[PBEsol] (110) Cd2OTe surface (I-42d, tetragonal), 6.1 Å thick film: calculated direct band gap = 0.981 eV
[mBEEF] LiAuH2 (R-3m, rhombohedral): calculated band gap = 0.75 eV
[mBEEF] (101) YGa6 surface (P4/nbm, tetragonal), 11.6 Å thick film: calculated band gap = 0.00 eV
[PBEsol] VMoSi, (10-10) film, about 12 Å thick (on the ordered crystal's own axes), with Hf for the outermost V: calculated band gap = 0.00 eV
[r2SCAN] FeIr2Rh, (100)-oriented film, approximately 8 Å in thickness, {110}-oriented in the parent tetragonal frame, ruthenium in place of the outermost iron (remark: doubtful): work function Φ = 5.21 eV
[HISS] Ti4ZnN2 (Cmcm), neutral Ti vacancy (14-fold site), 42-atom cell: density of electronic states g(E) within roughly 0.4 eV on either side of the Fermi level = 0.342 states/eV per atom
[HSE06] NbPtAg4 (P2/m, monoclinic): density of electronic states g(E) within roughly 0.4 eV on either side of the Fermi level = 0.510 states/eV per atom
[r2SCAN+rVV10] tantalum disilicide (TaSi2) (P3_212, trigonal), Fe_Ta, sublattice concentration 1/9: substitution energy = 2.33 eV
[HSE06] chromium monophosphide (CrP) (P-6m2, hexagonal), S_P, dopant: S, 25%: density of electronic states g(E) within roughly 0.4 eV on either side of the Fermi level = 0.317 states/eV per atom
[AM05] Mg3Rh2PdIn3 (P-62m, hexagonal), Ag_Rh, sublattice concentration 1/6 (remark: doubtful: it includes the strain energy of another functional's geometry): substitution energy = 0.66 eV
[r2SCAN+rVV10] Ti3Al (I4/mmm), neutral B interstitial, 36-atom cell, Ti-rich: E_f = -0.16 eV
[PBEsol] LaRhPtAl2 (P4/nmm, tetragonal): density of electronic states g(E) within roughly 0.4 eV on either side of the Fermi level = 0.581 states/eV per atom
[HSE03] (11-20) BaSrPdAl surface (R3m, rhombohedral), 6.6 Å thick film: density of electronic states g(E) within roughly 0.2 eV on either side of the Fermi level = 0.805 states/eV per atom
[PBEsol] Al3P2Sb (I-4m2, tetragonal), Ge_Al (next to 2 P and 2 Sb), sublattice concentration 1/15: substitution energy = 1.44 eV
[r2SCAN+rVV10] (110) TaRuCoZn surface (F-43m, cubic), 12.7 Å thick film: surface energy per unit area = 3.02 J/m2
[EAM (force field)] CoAg (P-3m1): average volume per atom = 14.3 Å³ per atom
[TPSS] (001) Ruddlesden-Popper strontium orthotitanate surface, 12.5 Å thick film: conduction band minimum below the vacuum level = 1.87 eV
[r2SCAN] Ti2CuAlPt (Amm2): density of electronic states g(E) within roughly 0.4 eV on either side of the Fermi level = 0.906 states/eV per atom
[HISS] Sc2Ag3Ga2 (Cmmm), (100) surface, 10.3 Å film (remark: doubtful: the differences between the cells may be largely numerical noise or rounding): work function Φ = 3.84 eV
[PBEsol] Pb2HgSnTe2Se2 (P2/m) (remark: doubtful: the cell and its end members may not have kept one structure): enthalpy of mixing ΔH_mix from the P2/m end members Pb2HgSnTe4 and Pb2HgSnSe4 = 6.464 meV per atom
[PBEsol] (100) Cd3Hg2S3Se2 surface (C2, monoclinic), 18.8 Å thick film: conduction band minimum below the vacuum level = 5.27 eV
[r2SCAN] ZnInNO (Pca21), (100) surface, 11.7 Å film: surface energy per unit area = 1.24 J/m2
[HSE06] Ni3InAl2, (110) film, about 8 Å thick (on the ordered crystal's own axes), with Mg for the outermost Al: calculated band gap = 0.00 eV
[HSE06] (101) Ag9Cu surface (P4/m, tetragonal), 13.5 Å thick film: calculated band gap = 0.00 eV
[WC] (100) InAl4PSb4 surface (I-4, tetragonal), 9.6 Å thick film: ionization potential (IP) = 4.78 eV
[r2SCAN] Y5Sc3C2N2S4 (Cm): density of electronic states g(E) within roughly 0.4 eV on either side of the Fermi level = 0.244 states/eV per atom, enthalpy of mixing ΔH_mix from the P2/m end members Y4CNS2 and Sc4CNS2 = 32.59 meV per atom
[r2SCAN] Ga2Al3BAs6 (Pm, monoclinic), Si_Ga (site 2 of 2), sublattice concentration 1/4: lattice constant a = 6.836 Å, lattice parameter b = 3.899 Å, c-axis lattice parameter = 9.546 Å, doped-site bond distance d_avg, averaged over the 4 nearest neighbours = 2.408 Å, volume change per atom = -0.184 %
[HSE06] (100) IrRhNi2 surface (I-4m2, tetragonal), 3.6 Å thick film: work function Φ = 5.21 eV
[r2SCAN] PtAu (P6_3/mmc, hexagonal): density of electronic states g(E) within roughly 0.4 eV on either side of the Fermi level = 0.625 states/eV per atom
[r2SCAN] (010) Ba3Zn2P4 surface (C2/m, monoclinic), 6.5 Å thick film (remark: doubtful: the cells may differ in a second way, such as a distortion that only some of them made, so their differences needn't come from the stated change): conduction band minimum below the vacuum level = 2.77 eV
[vdW-DF3-opt2] (110) YScAg4 surface (P4/mmm, tetragonal), 10.1 Å thick film (remark: doubtful: it includes the strain energy of another functional's geometry): surface energy per unit area = 1.18 J/m2
[PBEsol] Zr3Pt3AlGa2 (Amm2, orthorhombic): density of electronic states g(E) within roughly 0.4 eV on either side of the Fermi level = 0.386 states/eV per atom